Calculated properties

Task: estimate the r2SCAN+rVV10 result for tetragonal dilithium tetraborate (Li2B4O7) (space group I41cd).
Answer: density 2.48 g/cm³, energy above competing phases 0 meV/atom and cohesive energy 6.34 eV/atom
In the lab, it shows a density of 2.45 g/cm³ (single crystal).

Task: estimate the r²SCAN result for rhombohedral ordered BaZr0.6Ti0.4O3 (space group R-3m).
Answer: density 6.17 g/cm³, energy above competing phases 2 meV/atom and cohesive energy 6.69 eV/atom

Task: estimate the r²SCAN result for CrVO4-type indium orthophosphate (space group Cmcm).
Answer: density 4.78 g/cm³, energy above competing phases -60 meV/atom and cohesive energy 5.11 eV/atom
Measurements on it find a density of 4.9 g/cm³.

Q: What does PBE give for rhombohedral Th3Pd3Au (space group R-3)?
A: The density is 12.19 g/cm³, the energy above competing phases is 29 meV/atom, the cohesive energy is 5.48 eV/atom and the states at Fermi level is 0.91 per eV per atom.

Q: What does rev-vdW-DF2 give for ZrBrCl2 (space group Cmcm)?
A: The density is 3.61 g/cm³, the energy above competing phases is 10 meV/atom and the states at Fermi level is 0.31 per eV per atom.

Q: What does r²SCAN give for cubic LiPtBi (space group F-43m)?
A: The density is 10.75 g/cm³, the energy above competing phases is 26 meV/atom, the cohesive energy is 3.65 eV/atom and the states at Fermi level is 0.46 per eV per atom.

Q: What does r2SCAN+rVV10 give for orthorhombic Cs2As3 (space group Fmmm)?
A: The density is 4.19 g/cm³, the energy above competing phases is -33 meV/atom and the cohesive energy is 2.74 eV/atom.

Task: estimate the r2SCAN+rVV10 result for monoclinic SrSc2Te4 (space group P2/c).
Answer: density 4.88 g/cm³ and cohesive energy 4.51 eV/atom